Crystal, System, Theory, Remark, "Segregation energy at the most stable site, relative to a substitutional site in bulk Cu (negative = favorable segregation) [eV]"
Zr segregated at the Σ9 (114)[11̄0] symmetric tilt grain boundary in fcc Cu, one solute atom per 1.08 nm², RPBE, the same calculation in r2SCAN missed its lab check, -0.77